Computed values

r2SCAN+rVV10 gives an inhibitor layer of aniline (bound by aniline → C6H6N* + H*) on bare RuO2(110) (1.18 nm² cell, 0.9 molecules per nm²) (remark: another form of the layer is likelier) a mean d(N-Ru) of the bonds to the surface of 2.03 Å, a mean d(C-Ru) of the bonds to the surface of 2.44 Å, a mean charge of a molecule's largest adsorbed fragment from Bader analysis of -0.18 e and a change in the cell's dipole moment from the uninhibited surface (positive if its positive end points outward) of 0.49 e Å.